Calculated properties

RuCo2GeSi2 [P4mm], (110) surface plane, film thickness 6.1 Å
functional: HISS
remark: doubtful: it includes the strain energy of another functional's geometry
surface formation energy: 1.3 J/m2

ScO2 [C2/m], (010) surface plane, film thickness 8.4 Å
functional: HSE06
surface formation energy: 1.5 J/m2

Ni5Ge [C2/m], (100) surface, 7.4 Å film
functional: PET-OMat-S (machine-learned potential)
surface formation energy: 2.2 J/m2

TiMnO4 [I-4m2], (100) surface plane, film thickness 3.7 Å
functional: PBEsol
surface formation energy: 0.6 J/m2